{"formula": "HfMnGaC (hafnium manganese gallium carbide)", "sg": "No. 187", "xc": "MACE-MPA-0 (machine-learned potential)", "volume [Å³/atom]": 13.6}
{"formula": "Zr2Ag2Ga3Sn", "sg": "Fmmm", "xc": "r2SCAN+SOC", "remark": "doubtful: it includes the strain energy of another functional's geometry", "formation energy [eV/atom]": -0.36}
{"formula": "intermetallic TaCo₄Al₅", "sg": "No. 123", "case": "+1% biaxial strain in the (001) plane", "xc": "LDA", "density of states within about 0.2 eV of the Fermi level [states/eV per atom]": 0.539}
{"formula": "Co5Al7", "sg": "Amm2", "case": "+4.5% shear strain between [100] and [010]", "xc": "PBEsol", "net magnetic moment [μB/atom]": 0.06}
{"formula": "YCu2AlGa", "sg": "I4mm", "case": "at 20 GPa", "xc": "vdW-DF2", "volume [Å³/atom]": 15.6}
{"formula": "GeSnSTe", "sg": "No. 123", "xc": "LDA", "volume [Å³/atom]": 25.0}
{"formula": "Mg3CrO6", "sg": "R3", "xc": "PBEsol", "volume [Å³/atom]": 9.9}
{"formula": "Ge₂Te₅", "sg": "No. 12", "xc": "PET-MAD-S 1.6 (machine-learned potential)", "remark": "without LO-TO splitting", "highest zone-center phonon frequency [cm-1]": 209}